Computed values

With LDA, we obtain for ScTaRu (Pmmm) (on the lattice of HfScRu) a density of states within about 0.4 eV of the Fermi energy of 0.856 states/eV per atom.
Calculations on Ca2CoNi3 (C2/m) with HSE06 yield a density of states within about 0.4 eV of the Fermi energy of 0.324 states/eV per atom, a spin polarisation in the vicinity of the Fermi level of -19.46 % and a largest local magnetic moment (spin contribution) of 1.912 Bohr magnetons.
Calculations on Ta3Co7FeAl (P3m1, No. 156) with PBEsol+SOC yield a density of states within about 0.4 eV of the Fermi energy of 1.348 states/eV per atom, a largest local magnetic moment (spin contribution) of 1.779 Bohr magnetons and a largest orbital moment magnitude on any atom of 0.062 Bohr magnetons.
With PBEsol, we obtain for Yb3Ag2HgGe3 (Ima2, No. 46) (remark: doubtful: the average over energy may be far from the value at the Fermi level itself, and can even change the other way) a density of states within about 0.4 eV of the Fermi energy of 4.372 states/eV per atom.